Simulation summary

r2SCAN+rVV10 run on Cu₃CsSe₂ (space group C2/m, no. 12) finished: ρ = 6.31 g cm⁻³, E_compound − E_competing phases = 30 meV/atom, cohesive energy of the solid = 3.62 eV/atom